monoclinic Li2AgYBr6 [C2] by r²SCAN+rVV10 => cell volume per atom 26.5 Å³ per atom
orthorhombic Zr3Fe2Co [Cmmm] by r2SCAN => cell volume per atom 16.4 Å³ per atom